Simulation summary

At the HSE06 hybrid DFT level, a pair made of a sulfur-for-nitrogen substitution and a nitrogen-site vacancy (S$_{N}$–V$_{N}$) in hexagonal gallium nitride (charge +1, spin 1/2, about C1 symmetry, nucleus: Ga with 3 N at 1.93 to 1.95 Å, with the most spin) (remark: the isotropic part lacks core polarization) shows a smallest-magnitude principal value of the ⁶⁹Ga hyperfine tensor of 602 MHz, a ⁶⁹Ga principal hyperfine coupling constant (second largest in magnitude) of 604 MHz and a principal value of A(⁶⁹Ga) with the greatest magnitude of 709 MHz.